DFT results

r²SCAN+rVV10 gives Cd$_{3}$MnTe$_{4}$ in Pmm2 (+4.5% biaxial (001) strain at constant perpendicular cell length) a hole effective mass m$_{h}$* harmonically averaged over directions of 0.278 m_e and a maximum site-projected spin moment of 4.499 μ_B. r²SCAN+D4 gives Zn2NI in P3m1 a hole effective mass m$_{h}$* harmonically averaged over directions of 0.236 m_e. GGA-PBEsol gives ZrSi3C4 in P3m1 a hole effective mass m$_{h}$* harmonically averaged over directions of 0.209 m_e. GGA-PBE predicts that HfSnS4 in P3m1 (+1% biaxial strain in the (0001) plane) has a hole effective mass m$_{h}$* harmonically averaged over directions of 0.801 m_e. Measurements on CrSi2 (P6422) find a hole mass of 3.2 m_e (C40, density-of-states). GGA-PBEsol gives chromium disilicide in P6$_{4}$22 a hole effective mass m$_{h}$* harmonically averaged over directions of 1.052 m_e. r²SCAN+D3(BJ) predicts that GaBP$_{2}$ in R3m (biaxial ε$_{∥}$ = -1.6%, (0001) plane) has a hole effective mass m$_{h}$* harmonically averaged over directions of 0.267 m_e. DFT-LDA gives AlBAs2 in Pmm2 (remark: doubtful: the gap is so narrow that the bands may be inverted) a hole effective mass m$_{h}$* harmonically averaged over directions of 0.440 m_e. PBEsol+D3 gives AlBN$_{2}$ in P$\bar{3}$m1 (at a pressure of 4.5 GPa) a hole effective mass m$_{h}$* harmonically averaged over directions of 2.232 m_e. AM05 gives Ti$_{3}$N$_{2}$O$_{3}$ in Cmc2$_{1}$ a hole effective mass m$_{h}$* harmonically averaged over directions of 1.769 m_e. GGA-PBE gives ScYAl$_{2}$O$_{6}$ in R3 (remark: doubtful) a hole effective mass m$_{h}$* harmonically averaged over directions of 2.250 m_e. DFT-LDA predicts that Cs$_{2}$PbMgBr$_{6}$ in Pmm2 has a hole effective mass m$_{h}$* harmonically averaged over directions of 0.258 m_e. GGA-PBEsol predicts that CdZn$_{4}$S$_{5}$ in R3m has a hole effective mass m$_{h}$* harmonically averaged over directions of 0.493 m_e.